HSE06 on r2SCAN geometries predicts that an O atom (bonded to 1 In, 1 Ga and 1 Zn; 3.62 Å from the defect) at an O vacancy (charge 0; the missing O was bonded to 1 In, 1 Ga and 2 Zn; nearest metals Ga at 1.7 Å, In at 1.8 Å, Zn at 2.5 Å, Zn at 2.6 Å and Ga at 3.4 Å) in a-InGaZnO4 cooled at a rate of 270 × 10¹² K/s (remark: such values missed their lab check; a learned potential made the glass) has a ¹⁷O quadrupole coupling C_Q (eQV_zz/h) of -4.72 MHz.